First-principles data

[HSE06 hybrid DFT] InGaZnO4 (space group R3m), Nb substituting for In, 1 in 4 (remark: doubtful: the moment doesn't fit the electron count, so bands are partly filled on this k-mesh): calculated max. energy gap near EF = 3.128 eV, calculated energy gap between occupied and unoccupied states = 0.000 eV, total magnetic moment per cell = 1.75 μ_B, maximum spin magnetic moment on a single atom = 1.311 μ_B [experiment: undoped InGaZnO4 (R-3m): band gap 3.5 eV (single crystal)]
[r2SCAN meta-GGA] Sr2GeO4 (space group I4/mmm), neutral missing O atom (next to 2 Ge), supercell of 35 atoms: calculated max. energy gap near EF = 2.085 eV, calculated energy gap between occupied and unoccupied states = 2.085 eV
[HISS] GaPO2S2 (space group P1), As substitutional on P, 1 out of 6: calculated max. energy gap near EF = 4.535 eV, calculated energy gap between occupied and unoccupied states = 4.535 eV
[GGA-PBEsol] AlGaInP3 (space group Pm), neutral missing In atom (site 1 of 2), supercell of 24 atoms: calculated max. energy gap near EF = 1.133 eV, calculated energy gap between occupied and unoccupied states = 0.000 eV
[HSE06 hybrid DFT] TaInNi2O6 (space group R3), N substitutional on O (site 1 of 2), 1 out of 24: calculated max. energy gap near EF = 2.057 eV, calculated energy gap between occupied and unoccupied states = 2.057 eV, total magnetic moment per cell = 1 μ_B, maximum spin magnetic moment on a single atom = 1.729 μ_B
[HSE06+D3(BJ)] W3MoSSe7 (space group Cm): calculated max. energy gap near EF = 1.422 eV, calculated energy gap between occupied and unoccupied states = 1.422 eV
[HSE06 hybrid DFT] Al3GaIn4N8 (space group Pm), neutral missing In atom (site 4 of 4), supercell of 32 atoms: calculated max. energy gap near EF = 0.390 eV, calculated energy gap between occupied and unoccupied states = 0.390 eV, total magnetic moment per cell = 3 μ_B, maximum spin magnetic moment on a single atom = 0.630 μ_B
[r2SCAN+D4] Zn4Se3Te (space group Amm2), Sb substitutional on Te, 1 out of 4: calculated max. energy gap near EF = 0.753 eV, calculated energy gap between occupied and unoccupied states = 0.000 eV
[HSE06 hybrid DFT] NiVO4 (space group C2/c): calculated max. energy gap near EF = 1.440 eV, calculated energy gap between occupied and unoccupied states = 1.440 eV, maximum spin magnetic moment on a single atom = 0.940 μ_B
[HSE06+D3(BJ)] Zn2SnCdO4 (space group Pm), In substitutional on Cd, 1 out of 4 (remark: doubtful): calculated max. energy gap near EF = 0.815 eV, total magnetic moment per cell = 0.000 μ_B, maximum spin magnetic moment on a single atom = 0.000 μ_B
[GGA-PBEsol] SnTiS4 (space group P2221): calculated max. energy gap near EF = 1.352 eV, calculated energy gap between occupied and unoccupied states = 1.352 eV
[DFT-LDA] SbAs3Te6 (space group P21/m), S substituting for Sb, 1 in 4: calculated max. energy gap near EF = 0.271 eV, calculated energy gap between occupied and unoccupied states = 0.000 eV
[HSE06 hybrid DFT] CrBaP2O7 (space group P-1), Ga substitutional on Cr, 1 out of 4: calculated max. energy gap near EF = 1.856 eV, maximum spin magnetic moment on a single atom = 3.350 μ_B
[DD-r2SCANH] cinnabar-type HgO, Ti substitutional on Hg, 1 out of 12: calculated max. energy gap near EF = 2.277 eV, calculated energy gap between occupied and unoccupied states = 2.277 eV [experiment: undoped HgO (Pnma): band gap 2.2 eV]
[DD-RSH-CAM] Ga2InP3 (space group P-4m2): calculated max. energy gap near EF = 2.034 eV, calculated energy gap between occupied and unoccupied states = 2.034 eV
[HSE06 hybrid DFT] Cd3MgTe4 (space group Amm2), Bi substitutional on Cd (site 1 of 2), x_Bi = 16.7%: calculated max. energy gap near EF = 0.296 eV, calculated energy gap between occupied and unoccupied states = 0.000 eV, total magnetic moment per cell = 0.997 μ_B, maximum spin magnetic moment on a single atom = 0.304 μ_B
[DD-PBE0] Al7P5As2 (space group Cm), neutral P-on-Al antisite defect (site 2 of 7), supercell of 42 atoms: calculated max. energy gap near EF = 1.211 eV, total magnetic moment per cell = 0.000 μ_B, maximum spin magnetic moment on a single atom = 0.000 μ_B
[HSE06 hybrid DFT] Cu2AgPS4 (space group Pmn21), Pd substitutional on Cu, x_Pd = 6.25% (remark: doubtful): calculated max. energy gap near EF = 1.272 eV
[HSE06 hybrid DFT] AlGa3As3Sb (space group R3m), Se substitutional on As (site 2 of 3), 1 out of 12: calculated max. energy gap near EF = 0.249 eV, calculated energy gap between occupied and unoccupied states = 0.000 eV
[DD-RSH-CAM] HgKC2N2I (space group Cmcm), neutral I-on-Hg antisite defect, supercell of 28 atoms (remark: doubtful: a missing or small moment may come from starting with too little spin, or none): calculated max. energy gap near EF = 4.357 eV, total magnetic moment per cell = 0.000 μ_B, maximum spin magnetic moment on a single atom = 0.000 μ_B
[HSE06+D3(BJ)] Sn3Nb2S6Se4 (space group P1): calculated max. energy gap near EF = 0.408 eV, calculated energy gap between occupied and unoccupied states = 0.408 eV
[HSE06 hybrid DFT] RhBa3C3N3 (space group P63/m): calculated max. energy gap near EF = 0.985 eV, calculated energy gap between occupied and unoccupied states = 0.985 eV
[r2SCAN50] Zn2CdSSe2 (space group I-4m2), neutral H interstitial defect, supercell of 30 atoms (remark: doubtful): calculated max. energy gap near EF = 3.068 eV
[GGA-PBEsol] Ba2RuInO6 (space group Fm-3m) (remark: not the ground state): calculated max. energy gap near EF = 0.294 eV, calculated energy gap between occupied and unoccupied states = 0.294 eV